When Rh₃AgCu₄ [P3m1] is calculated with DFT (LDA), the DOS near EF (about ±0.4 eV) is 0.867 states/eV per atom. We ran DFT (LDA) on a neutral Sn vacancy in SnGeSe2 [Pmc21] (32-atom cell, from the pure elements) (remark: doubtful: it includes the strain energy of another functional's geometry) and found that its formation energy is 2.04 eV. We ran PBE+D3(BJ) on HfZrTi₂Se₈ [P2/m] and found that its mean atomic volume is 22.3 Å^3/atom. When a neutral He interstitial in GeSi3O8 [Cmmm] (24-atom cell, from the pure elements) is calculated with MACE-MPA-0 (machine-learned potential), the formation energy is 0.86 eV. We ran DFT (PBEsol) on the (11-20) Zn₅S₃Se₂ surface [R3m] (d_slab = 7.7 Å) and found that its electron affinity is 3.63 eV. When the (110) γ-TiAl surface [P4/mmm] (d_slab = 4.0 Å) is calculated with WC, the DOS near EF (about ±0.2 eV) is 2.157 states/eV per atom. When Sn₂CGe [R3m] is calculated with DFT (LDA), the DOS near EF (about ±0.4 eV) is 0.153 states/eV per atom, the Hill-averaged shear modulus GH is 42.21 GPa, the Young's modulus E in the Hill approximation is 107.3 GPa, the C11 is 128.1 GPa, the C12 is 49.85 GPa and the C13 is 43.41 GPa. We ran PET-OMat-S (machine-learned potential) on Br substituting for Cl in CsKHCl [P4mm] (1 in 8) and found that its substitution energy E_sub is 0.47 eV.